Simulation summary

crystal; system; functional; remark; initial-state O 1s binding energy relative to the average for oxygen in the defect-free film [eV]; change in the atom's initial-state O 1s binding energy on introducing the defect [eV]
a-InGaZnO4; "O atom (bonded to 1 In and 2 Ga; 3.39 Å from the defect) at an O vacancy (charge 0; the missing O was bonded to 2 In and 1 Ga; nearest metals Ga at 1.7 Å, In at 1.9 Å, In at 2.7 Å, In at 3.5 Å and In at 3.6 Å)"; r²SCAN; "not checked against measurements; a learned potential made the glass; with the core hole its sign may differ"; -0.26; -0.06